Computed values

Within r²SCAN, Ga₃ZnSc₄ in Amm2, no. 38 is found to have an E_f of -0.59 eV/atom.